the CrFeO3(0001) surface (R-3, #148) was studied in r2SCAN+U, where its ionization potential equals 4.80 eV.

the In2MgS4(0001) surface (R-3m, #166) was studied in r2SCAN+rVV10, where its ionization potential equals 7.27 eV.